DFT results

Q: What does r2SCAN with HSE06 band edges give for V(O) in tetragonal O8SrTe3 in P42/m (Wyckoff position 8k (0.19, 0.59, 0.19)) (remark: further charges may be stable)?
A: The full width at half maximum of the emission band at 300 K for electron capture at charge +2 is 0.66 eV.

Q: What does r2SCAN with HSE06 band edges give for Li(Cd) in rhombohedral Al4As4CdSe in R3m (remark: further charges may be stable)?
A: The full width at half maximum of the emission band at 300 K for electron capture at charge 0 is 0.40 eV.